First-principles data

According to DD-PBE0 on HSE06 geometries, Cd on a lattice site in diamond-cubic Ge (at the measured lattice, charge 0, spin 1, about C3v symmetry, nucleus: Ge with 4 Ge at 2.44 to 2.46 Å, 2.44 Å from the atom with the most spin, mean of 6 alike) (remark: probably depends on the cell's size; sensitive to the k-mesh; the isotropic part lacks core polarization) has an isotropic component of the germanium-73 hyperfine tensor of -0.10 MHz and a b(⁷³Ge) (hyperfine tensor with A∥ = a + 2b) of -0.83 MHz.